Computed values

Crystal & Functional & Remark & Effective work function (EWF) [eV] \\
\hline
crystalline W$_3$ZrN$_4$ gate on ZrO$_2$, with 2 O/nm² at the interface & r2SCAN & a learned potential made the glass; this method failed its lab check & 3.936 \\
crystalline Ti$_3$Mo gate on Al$_2$O$_3$, with 7 O/nm² at the interface & r2SCAN & a learned potential made the glass; this method failed its lab check & 3.874 \\
crystalline WZr on amorphous Al2O3 with 4.5 O/nm² between them & r2SCAN & a learned potential made the glass; this method failed its lab check & 3.911 \\
largely disordered Zr$_3$Ir gate on Al$_2$O$_3$, with 7 O/nm² at the interface & r2SCAN & a learned potential made the glass; this method failed its lab check & 3.471 \\